First-principles data

r²SCAN+rVV10 gives Ge3SiTe4 (space group Pmn21) a polar double-well depth (upper bound) of 11.8 meV atom⁻¹ and an energy of the nonpolar reference structure relative to the polar phase of 11.8 meV atom⁻¹.

r²SCAN+rVV10 predicts that orthorhombic La3SbS6 (space group Cmc21, #36) has a polar double-well depth (upper bound) of 56.6 meV atom⁻¹ and an energy of the nonpolar reference structure relative to the polar phase of 136 meV atom⁻¹.